First-principles data

[PBEsol on r²SCAN geometries] chlorinated rutile TiO2(110), with 2.6 terminal Cl and 2.6 bridging Cl per nm², recoil ejection of O from the surface, kick along the outward normal to the O atom, which has 2 O-Ti bonds to the surface and lies 1.26 Å below the highest atom, 1.15 nm² cell at 0 K (remark: not checked against measurements): energy required to fully detach neutral O without re-optimisation of any atomic positions = 8.31 eV
[rev-vdW-DF2] MoSi2(110) surface step MoO2I2(a) → MoO2I(a) + I(a) (tetragonal phase, Mo/Si-terminated) (remark: it probably has a faster way to split): TS Mo···I distance (bond cleavage) = 3.88 angstrom, magnitude of the imaginary frequency at the transition state in the rigid-slab approximation = 17 cm-1, transition-state net Bader charge of the adsorbate = -1.43 e, zero-point vibrational energy correction to the forward reaction barrier = 0.00 eV
[HSE06 on r²SCAN geometries] amorphous ternary oxide containing indium and zinc in a mole ratio of 5 to 1, O atom (bonded to 2 In and 1 Zn; 2.98 Å from the defect) at interstitial H (charge +1; as a hydroxyl; nearest metals In at 2.5 Å, In at 2.6 Å, In at 2.7 Å, In at 2.8 Å and In at 3.2 Å) (remark: such values missed their lab check; a learned potential made the glass): C_Q(¹⁷O) = 6.59 MHz
[PBEsol on HSE06 geometries] beta-Ga2O3 in C2/m, substitutional molybdenum on the gallium site, charge +2, spin 1/2, on the Ga site with 6 O at a mean 2.00 Å, about Cs symmetry, nucleus: Ga with 4 O at 1.82 to 1.91 Å, 3.52 Å from the atom with the most spin, mean of 2 alike: CQ(⁶⁹Ga) = 22.8 MHz, Voronoi spin population of the atom = 0.001 electrons
[r²SCAN with semicore states] a-InGaZnO (In:Ga:Zn = 1:1:4), O atom (bonded to 1 In, 1 Ga and 1 Zn at 1.81 to 2.17 Å), pristine structure from quench run 5 (remark: such values missed their lab check; a learned potential made the glass): C_Q(¹⁷O) = 4.66 MHz
[ωB97M-V//ωB97X-D3(BJ)] abstraction RhF6(g) + GeH3(g) → RhF5(g) + GeH3F(g) (remark: this method missed its lab check on transition metals' reaction enthalpies): reaction enthalpy ΔHr (298 K) = -379.6 kJ/mol, reaction free energy ΔG at 100 °C and 1 bar = -389.9 kJ/mol, reaction free energy ΔG at 200 °C and 1 bar = -392.4 kJ/mol, reaction free energy ΔG at 300 °C and 1 bar = -394.9 kJ/mol, reaction free energy ΔG at 400 °C and 1 bar = -397.3 kJ/mol
[DD-r²SCAN] wurtzite GaN in P63mc, Fe on Ga's site next to a vacancy of Ga, net spin 2 μB at charge 0 and 3 μB at charge -1 (remark: the spin is unsure; may be a broken-symmetry spin state; such values missed their lab check): emission FWHM at 0 K for hole capture in charge state -1 = 0.34 eV
[r2SCAN] HfZrO4 in Pc, La on Zr's site next to Ta on Hf's site, an ordered alloy, in its lowest form at each charge (remark: not checked against measurements): relaxation volume at charge -1, Fermi level at the top of the valence band = 12.2 Å3, defect relaxation volume in charge state -1 at EF = E_CBM = 10.2 Å3
[HSE06] rutile SnO2 in P4_2/mnm, substitutional mercury on the tin site, total magnetic moment 1 μB for q = +1 and 2 μB for q = 0: ε(+/0) − Ev = 0.57 eV, donor ionization energy (+/0) = 2.29 eV
[r2SCAN] a-InGaZnO (In:Ga:Zn = 3:1:1), O atom (bonded to 2 In, 1 Ga and 1 Zn; 2.88 Å from the defect) at an O vacancy (charge +2; the missing O was bonded to 3 In and 1 Zn; nearest metals Zn at 2.1 Å, In at 2.3 Å, In at 2.4 Å, In at 2.6 Å and Ga at 3.8 Å) (remark: not checked against measurements; a learned potential made the glass; without the cell's charged background, about 0.2 eV higher per unit of positive charge; with the core hole its sign may differ): O 1s BE shift (initial state only) vs. mean O BE of the defect-free film = 0.35 eV, initial-state ΔBE(O 1s) vs. the same atom without the defect = 0.25 eV
[LAK on r²SCAN geometries] a-InGaZnO (In:Ga:Zn = 2:1:3), O atom (bonded to 1 In and 3 Zn; 2.60 Å from the defect) at interstitial H (charge -1; as H on metal; nearest metals Zn at 1.7 Å, In at 1.8 Å, Zn at 2.7 Å, Zn at 2.8 Å and Zn at 3.0 Å) (remark: such values missed their lab check; a learned potential made the glass; usually not the lowest form at this charge; includes a lasting rearrangement of the glass): C_Q(¹⁷O) = -1.93 MHz
[HSE06 ΔSCF on r²SCAN geometries] 4H-SiC, substitutional iridium on the silicon site, 4H polytype, charge +1, on the Si site with 4 C at 1.88 to 1.89 Å, atom: C with 3 Si at 1.90 Å and 1 Ir at 1.98 Å, 2.0 Å from the defect (remark: such values missed their lab check): C 1s core-level shift relative to the same site in the perfect crystal = 1.02 eV, C 1s core-level shift with respect to the site-averaged pristine bulk value = 0.99 eV
[LAK on r²SCAN geometries] a-InGaZnO (In:Ga:Zn = 5:1:6), O atom (bonded to 4 In at 2.16 to 2.26 Å), pristine structure from quench run 6 (remark: such values missed their lab check; a learned potential made the glass): C_Q(¹⁷O) = 1.63 MHz
[r²SCAN ΔSCF on r²SCAN+rVV10 geometries] hydroxylated m-HfO2(-111) with terminal and bridging OH coverages of 2.3 and 2.3 nm⁻², C atom (in C9H17HfN2O3; bonded to H, 2 C and Hf; C-C 1.38 to 1.42 Å, C-Hf 2.52 Å) of the adsorbed product of the step O-Hf(C5H5)(NMe2)2* + O3 → O-Hf(NMe2)2(C5H5O3)* (earlier: HfCp(NMe2)3 binds at O-H and loses NMe2 as HNMe2), surface concentration Γ = 0.76 nm⁻² (remark: not checked against measurements; the product may have lower forms): C 1s core-level shift (CLS) referenced to the C atom with H, 2 C and Hf neighbors in an isolated HfCp(NMe2)3 molecule = 0.10 eV
[transition-state theory with Eckart tunneling on PW6B95-D3(BJ)//ωB97X-D3(BJ)] gas-phase ligand exchange NiCp(NO) + AlH3 → NiH(NO) + AlH2Cp (remark: not checked against measurements; in ωB97M-V at 300 °C it's limited by the products' separation, so only an upper bound; spin-contaminated; overstated, as the saddle lies below the reactants): common logarithm of the high-pressure limiting rate coefficient in cm³ molecule⁻¹ s⁻¹ at 100 °C = -23.6, common logarithm of the high-pressure limiting rate coefficient in cm³ molecule⁻¹ s⁻¹ at 200 °C = -20.0, common logarithm of the high-pressure limiting rate coefficient in cm³ molecule⁻¹ s⁻¹ at 300 °C = -17.6, common logarithm of the high-pressure limiting rate coefficient in cm³ molecule⁻¹ s⁻¹ at 400 °C = -15.9
[r²SCAN ΔSCF] TiN(001)/a-Ta2O5/TiN(001) stack with 5.2 extra O atoms per nm², N atom (bonded to 1 C at 1.39 Å, 2 Ti at 1.99 to 2.27 Å and 1 Ta at 2.21 Å; bonded to the added C; 1.4 Å outside the electrode's outer plane) at C on O's site (in the electrode's outer plane) in a stack (remark: atoms' shifts narrowly missed their lab check; one small model of the interface; includes a wider rearrangement of the stack; atoms move off their sites): N 1s CEBE (zero at EF, scale calibrated to one measured line) = 397.23 eV, ΔEB(N 1s) relative to the electrode-interior average without the defect = -0.04 eV